First-principles data

DD-PBE0 on HSE06 geometries predicts that Al at a substitutional site adjacent to Co at an interstitial site in Si (charge 0, spin 1, about C3v symmetry, nucleus: Si with 4 Si at 2.35 to 2.36 Å, 4.53 Å from the atom with the most spin, mean of 3 alike) has a spin density integrated over the atom's Voronoi cell of 0.007 electrons.